DFT results

At the r²SCAN level, a rhenium atom occupying a beryllium lattice site (Re_Be) in alpha-BeO (remark: the spin is unsure) shows a Re site-projected magnetic moment inside the PAW augmentation sphere, defect charge 0 of 0.75 Bohr magnetons, a Re site-projected magnetic moment inside the PAW augmentation sphere, defect charge -1 of 1.44 Bohr magnetons, a Re site-projected magnetic moment inside the PAW augmentation sphere, defect charge -3 of 1.38 Bohr magnetons and a Re site-projected magnetic moment inside the PAW augmentation sphere, defect charge -4 of 0.70 Bohr magnetons.